Computed values

We ran GGA-PBEsol on Zn$_{2}$OS in #122 and found that its bulk modulus is 106 GPa. When TiCr$_{5}$ in #12 is calculated with r2SCAN meta-GGA, the volume is 12.0 Å³ per atom. We ran GGA-PBEsol on SiO2 in I-4 and found that its mean electronic relative permittivity is 2.148, its long-wavelength refractive index (mean over directions) is 1.466 and its birefringence (extraordinary less ordinary index) is 0.002. In experiments on SiO2 (amorphous), the electronic permittivity is 2.15 (high-frequency dielectric constant) and the refractive index is 1.46 (glass). In experiments on SiO2 (quartz, P3121), the size of the birefringence is 0.009 (amethyst quartz). When Hf2RhNi in P4/mmm is calculated with GGA-PBEsol, the bulk modulus is 177 GPa. When NbPd$_{6}$Zn in #123 is calculated with r2SCAN meta-GGA, the volume is 14.9 Å³ per atom. We ran HSE06 hybrid DFT on Li2GeSSe2 in Cmc21 and found that its calculated smallest direct gap is 2.957 eV. We ran HSE06 hybrid DFT on Na$_{2}$ZnOTe in #123 and found that its calculated band gap is 0.00 eV. We ran r2SCAN meta-GGA on Na2PbSnCl6 in R3 (-2% uniaxial strain along [0001]) and found that its static dielectric constant is 17.4. We ran GGA-PBEsol on AgAl$_{4}$ in #12 and found that its mean distance from the Al site to its 12 nearest neighbours is 2.847 Å. We ran SG4 on C15 TiCo$_{2}$ (remark: without LO-TO splitting) and found that its highest zone-center phonon frequency is 392 cm⁻¹. When VCu$_{3}$ in #221 is calculated with HSE06 hybrid DFT, the calculated band gap is 0.00 eV. We ran MACE-MPA-0 (machine-learned potential) on Ta$_{4}$NiIr$_{7}$ in #12 and found that its transverse speed of sound in a polycrystal is 2.707 km/s and its elastic Debye temperature is 364.0 K. When ordered Ga$_{0.8}$Al$_{0.2}$P in #82 is calculated with r2SCAN meta-GGA (remark: without LO-TO splitting), the highest zone-center phonon frequency is 436 cm⁻¹. We ran GGA-PBEsol on Mg$_{6}$HgSe$_{3}$Te$_{4}$ in #160 and found that its lowest optical phonon at the zone centre (negative if imaginary) is 15.56 cm⁻¹. We ran GGA-PBEsol on CaHfGa in #129 and found that its volume is 24.3 Å³ per atom. When NaHClBr in #8 is calculated with PET-OMAD-S (machine-learned potential), the formation energy is -1.10 eV per atom.